First-principles data

* ScAl3N4 (Pmn21): PBEsol's harmonic phonons fixed-lattice zero-point renormalisation (ZPR) of the bandgap -383 meV, phonon-induced band gap shift at 300 K excluding thermal expansion -470 meV